Calculated properties

Compound & Symmetry & Functional & Remark & ΔH_f [eV atom⁻¹] \\
\hline
hexagonal KAt & P63/mmc, #194 & PET-MAD-S 1.6 (machine-learned potential) & - & -1.49 \\
orthorhombic Re2MoB4 & Immm, #71 & SCAN+rVV10 & doubtful: it includes the strain energy of another functional's geometry & -0.13 \\
tetragonal Pt9FeMo2 & P4/mmm, #123 & r2SCAN & - & -0.22 \\
PdNiCuSn & Pmmm & LDA & - & -0.21 \\
tetragonal GaLiCl4 & I-4, #82 & HSE06 & - & -1.51 \\
cubic AlCuIrZr & P-43m, #215 & r2SCAN & - & -0.65 \\
rhombohedral MgPbIn2Cl6 & R-3, #148 & r2SCAN & - & -1.41 \\
monoclinic UCaSi4 & Cm, #8 & PBEsol & not the ground state & -0.32 \\